Calculated properties

vacuum-separated Hf0.5Zr0.5O2 (110) slab containing 8 cation layers and constructed from the monoclinic structure (space group P21/c), Hf and Zr in alternate planes, with 3 HF taken up on each face per 38 Å² cell
functional: PBEsol on r2SCAN+rVV10 geometries
remark: not checked against measurements
surface energy γ (mean of both faces, relative to the crystal and free HF at 0 K): -0.90 J m-2
relative energy ΔE taking the bulk m-phase (P21/c) and isolated HF at 0 K as zero: -267.9 meV per cation
relative energy of the parent bulk polymorph, referenced to bulk monoclinic P21/c: 0.1 meV per cation
integral adsorption energy per HF, starting from the uncovered film (negative for exothermic uptake): -1.867 eV

model 3 of SiO2 on polar 4H-SiC surfaces, Si atom (bonded to 4 C at 1.85 to 1.90 Å; 3.6 Å from the defect's centre; 5.8 Å into the 4H-SiC from the interface at the Si face (0001) of 4H-SiC) at interstitial H (charge -1; 7.0 Å into the 4H-SiC from the interface at the C face (000-1) of 4H-SiC) in a stack
functional: PBEsol ΔSCF on HSE06 geometries
remark: atoms' shifts narrowly missed their lab check; one small model of the interface; the frozen core made Si's shifts 12% too large in test molecules
change in the same atom's Si 2p binding energy on introducing the defect: -0.38 eV
Si 2p chemical shift due to initial-state effects, relative to the same atom in the defect-free system: -0.38 eV
final-state contribution to the Si 2p core-level shift relative to the same atom without the defect: 0.00 eV